Calculated properties

With optB88-vdW//r2SCAN+rVV10, we obtain for the reaction [C4H9S]* + Cu(hfac)2 → hfac* + [C4H9S]Cu(hfac)* (Cu(hfac)2 = bis(hexafluoroacetylacetonato)copper) at a full inhibitor layer of butanethiol (bound by BuSH → C4H9S* + ½ H2; 6.1 per nm²) on pristine Cu(111) (slab cell with a surface area of 1.48 nm²) (remark: not checked against measurements; a product has no bond to the surface, and might desorb; a surface atom is drawn up, over an unknown barrier) a reaction energy to the adsorbed products, relative to the separated reactants of -0.45 eV and a reaction energy from the separated reactants to the separated products of 2.69 eV.

Calculations on the reaction F* + MoOCl4 → Cl* + MoOFCl3 on amorphous SiO2 with 4.1 F per nm² (1.45 nm² cell) with HSE06-D3(BJ)//r2SCAN+rVV10 (remark: not checked against measurements; one patch of a glass that a learned potential made; the slab has a lower form) yield a reaction energy to the adsorbed products, relative to the separated reactants of -0.03 eV, a reaction energy from the separated reactants to the separated products of 0.43 eV and an E_des of the gaseous product of 0.46 eV.

With HSE06-D3(BJ)//r2SCAN+rVV10, we obtain for the reaction Hf(NMe2)4 → HfC8H24N4(H)* (in which the surface's O-H bond parts, with what it took from the surface in brackets; Hf(NMe2)4 = tetrakis(dimethylamido)hafnium) at a full inhibitor layer of benzotriazole (bound by benzotriazole + OH* → C6H4N3* + H2O; 4.2 per nm²) on amorphous HfO2 with 6.7 OH per nm² (1.19 nm² cell) (remark: not checked against measurements; a product has no bond to the surface, and might desorb; includes a rearrangement of the surface; one patch of a glass that a learned potential made; other bonds change too; the inhibitors move aside, over an unknown barrier) a reaction energy to the adsorbed products, relative to the separated reactants of -0.99 eV.

Calculations on the reaction [C9H21NO3Si]H* + Hf(NMe2)4 → [C9H21NO3Si]Hf(NMe2)3* + HNMe2 (Hf(NMe2)4 = tetrakis(dimethylamido)hafnium) at a full inhibitor layer of (3-aminopropyl)triethoxysilane (bound by APTES → SiC9H22NO3* + H*; 1.7 per nm²) on a-Si3N4 surface bearing 4.3 NH2 groups and 4.3 NH groups per nm² (slab cell with a surface area of 1.16 nm²) with r2SCAN+rVV10 (remark: not checked against measurements; its edge-sharing tetrahedra may be unusually reactive; one patch of a glass that a learned potential made; the reference layer relaxed to a lower form; the slab has a lower form) yield a reaction energy to the adsorbed products, relative to the separated reactants of -0.61 eV.

Calculations on the reaction O-H* + Ru(EtCp)2 → O-Ru(EtCp)* + EtCpH (Ru(EtCp)2 = bis(ethylcyclopentadienyl)ruthenium) on model Ru native oxide: disordered RuO2 overlayer on Ru(0001), 3.8 OH per nm² (slab cell with a surface area of 1.57 nm²) with RPBE//r2SCAN+rVV10 (remark: not checked against measurements; its electronic state is in doubt; one patch of a glass that a learned potential made) yield a reaction energy to the adsorbed products, relative to the separated reactants of 1.56 eV, a reaction energy from the separated reactants to the separated products of 2.02 eV, a reaction energy including product desorption, relative to the separated reactants, with the surface annealed of 1.56 eV and an E_des of the gaseous product of 0.46 eV.

With rev-vdW-DF2//r2SCAN+rVV10, we obtain for the reaction MoOCl4 → MoOCl3* + Cl* on pristine Ru(0001) (slab cell with a surface area of 1.01 nm²) (remark: not checked against measurements) a reaction energy to the adsorbed products, relative to the separated reactants of -4.95 eV.

Calculations on the reaction 2 PC6H6O3* → PC6H6O2* + PC6H5O3* + HO* at a full inhibitor layer of phenylphosphonic acid (bound by PhPO3H2 → PC6H6O3* + ½ H2; 4.5 per nm²) on pristine (100) surface of TiN (slab cell with a surface area of 1.78 nm²) with rev-vdW-DF2//r2SCAN+rVV10 (remark: r2SCAN+rVV10 missed its lab check on layers' densities and losses; other bonds change too; the products may lie far above their lowest places) yield a reaction energy ΔE, products in the adsorbed state of 1.38 eV.

Calculations on the reaction Mo(PhEt)2 → C16H19Mo* + H* (by C-H scission; Mo(PhEt)2 = bis(ethylbenzene)molybdenum) on amorphous MoO3 slab with a surface OH density of 4.1 per nm², modeling the native oxide on molybdenum (slab cell with a surface area of 1.46 nm²) with rev-vdW-DF2//r2SCAN+rVV10 (remark: not checked against measurements; one patch of a glass that a learned potential made) yield a reaction energy to the adsorbed products, relative to the separated reactants of -0.52 eV.

Calculations on the reaction Ru(EtCp)2 → Ru(EtCp)* + EtCp* (Ru(EtCp)2 = bis(ethylcyclopentadienyl)ruthenium) on F-terminated amorphous Al2O3 (7.2 F nm⁻²) (slab cell with a surface area of 1.11 nm²) with ωB97M-V//r2SCAN+rVV10 (remark: not checked against measurements; one patch of a glass that a learned potential made; the slab has a lower form) yield a reaction energy to the adsorbed products, relative to the separated reactants of 1.73 eV.

Calculations on the reaction HfCl4 → HfCl3* + Cl* at a full inhibitor layer of aniline (bound by aniline → C6H6N* + ½ H2; 3.5 per nm²), less one molecule per cell, on W(110) + (2×1)-O(3-fold hollow) at θ = 1/2 (slab cell with a surface area of 1.70 nm²) with optB88-vdW//r2SCAN+rVV10 (remark: not checked against measurements) yield a reaction energy to the adsorbed products, relative to the separated reactants of -1.33 eV.

With r2SCAN+rVV10, we obtain for the reaction Hf(NMe2)4 → C8H23HfN4* + H* (by C-H scission; Hf(NMe2)4 = tetrakis(dimethylamido)hafnium) at a full inhibitor layer of butanal (bound by butanal → C4H7O* + ½ H2; 5.4 per nm²), less one molecule per cell, on pristine Pt(111) (slab cell with a surface area of 1.67 nm²) (remark: not checked against measurements; a product has no bond to the surface, and might desorb; the reference layer relaxed to a lower form) a reaction energy to the adsorbed products, relative to the separated reactants of -0.36 eV.

Calculations on the reaction Ru(tmm)(CO)3 → RuC6H6O2* + CO* (Ru(tmm)(CO)3 = tricarbonyl(trimethylenemethane)ruthenium) at a full inhibitor layer of aniline (bound by aniline → C6H6N* + ½ H2; 3.9 per nm²), less one molecule per cell, on Mo(110) + (2×1)-O(3-fold hollow) at θ = 1/2 (slab cell with a surface area of 1.82 nm²) with optB88-vdW//r2SCAN+rVV10 (remark: not checked against measurements) yield a reaction energy to the adsorbed products, relative to the separated reactants of 0.19 eV.

With r2SCAN+rVV10, we obtain for the reaction MoH(MeCp)(CO)(NO)* + H2 → MoH2(CO)(NO)* + MeCpH on Si(100)-(2×1), with one H on each dimer atom, carrying the product of Mo(MeCp)(CO)2(NO) → Mo(MeCp)(CO)(NO)* + CO (slab cell with a surface area of 1.18 nm²) (remark: not checked against measurements; other bonds change too) a reaction energy to the adsorbed products, relative to the separated reactants of 1.34 eV and an E_des of the gaseous product of 1.84 eV.

Calculations on the reaction C5H14NSi* → CH2* + C4H12NSi* at a full inhibitor layer of (dimethylamino)trimethylsilane (bound by SiMe3(NMe2) → SiC5H14N* + ½ H2; 2.0 per nm²) on pristine Rh(111) (slab cell with a surface area of 0.99 nm²) with optB88-vdW//r2SCAN+rVV10 (remark: r2SCAN+rVV10 missed its lab check on layers' densities and losses; its electronic state is in doubt; r2SCAN+rVV10's magnetism here may be an artefact; the products may lie far above their lowest places) yield a reaction energy ΔE, products in the adsorbed state of -0.25 eV.

Calculations on the reaction O-H* + Mo(PhEt)2 → O-Mo(PhEt)(PhEt·H)* (Mo(PhEt)2 = bis(ethylbenzene)molybdenum) on native oxide of tungsten, modeled as amorphous WO3 with 4.1 OH per nm² (slab cell with a surface area of 1.46 nm²) with r2SCAN+rVV10 (remark: not checked against measurements; one patch of a glass that a learned potential made; the path runs on past a lower product) yield a reaction energy to the adsorbed products, relative to the separated reactants of -1.17 eV.

With HSE06-D3(BJ)//r2SCAN+rVV10, we obtain for the reaction Ru(PhEt)(Et-chd) → Ru(PhEt)* + Et-chd (Ru(PhEt)(Et-chd) = (1-ethyl-1,4-cyclohexadiene)(ethylbenzene)ruthenium) on amorphous InGaZnO4 surface with an OH density of 6.9 nm⁻² (slab cell with a surface area of 1.16 nm²) (remark: not checked against measurements; one patch of a glass that a learned potential made; the slab has a lower form) a reaction energy to the adsorbed products, relative to the separated reactants of -0.43 eV, a reaction energy from the separated reactants to the separated products of 0.47 eV, a reaction energy including product desorption, relative to the separated reactants, with the surface annealed of 0.16 eV and an E_des of the gaseous product of 0.91 eV.

Calculations on the reaction Hf(NEtMe)4 → C12H31HfN4* + H* (by C-H scission, with the H going to the surface's N; Hf(NEtMe)4 = tetrakis(ethylmethylamido)hafnium) on bare TaN(100) (cubic, distorted) (slab cell with a surface area of 1.54 nm²) with RPBE//r2SCAN+rVV10 (remark: not checked against measurements; a structure isn't fully relaxed; its electronic state is in doubt; the ideal slab's distortion is peculiar to this cell) yield a ΔE_rxn (separated reactants → adsorbed products, surface annealed) of 0.00 eV.